We ran GGA-PBEsol on CsRbCu4V2S8 (space group Pm) and found that its average volume per atom is 22.6 Å³/atom.